Computed values

TaCu2Al [Fm-3m]
functional: optB88-vdW
remark: doubtful
density of electronic states g(E) within roughly 0.2 eV on either side of the Fermi level: 0.581 states/eV per atom

MnWV4 [F-43m]
functional: DFT-PBEsol
density of electronic states g(E) within roughly 0.2 eV on either side of the Fermi level: 0.902 states/eV per atom
DOS spin polarization near E_F: 57.94 %
shear modulus (VRH average): 77.80 GPa
VRH Young's modulus: 206.8 GPa
elastic constant C11: 307.0 GPa
elastic constant C12: 148.5 GPa